{"formula": "AlN(101̄0) fully covered with Al–NH₂ and N–H groups (one adsorbate per top-layer Al or N)", "case": "band of the C-H stretch of CH2 bonded to C and N (the 3rd highest in wavenumber of 3 such; 4 modes per cell) at the reacting site after the step N-H* + Hf(NEtMe)4 → N-Hf(NEtMe)3* + HNEtMe, 0.9 nm² per periodic cell", "xc": "r2SCAN+rVV10", "remark": "noisy force constants; the product may have lower forms", "Cartesian harmonic force constant k coupling the two atoms along their bond [eV/Å²]": 25.8}
{"formula": "amorphous SiO₂ surface carrying 4.1 × 10¹⁴ OH/cm²", "case": "band of the antisymmetric Si-C stretch of CH3 bonded to Si (mixed with the rock of CH3 bonded to Si; skeletal bend at Si bonded to two C, N and O; one mode per cell) at the reacting site after the step O-H* + SiMe3(NMe2) → O-SiMe2(NMe2)* + CH4, 1.5 nm² per periodic cell", "xc": "r2SCAN+rVV10", "remark": "one small patch, and a learned potential made the glass; noisy force constants; the product may have lower forms", "Cartesian harmonic force constant k coupling the two atoms along their bond [eV/Å²]": 15.9, "relative contribution of the named vibration to the band [%]": 37}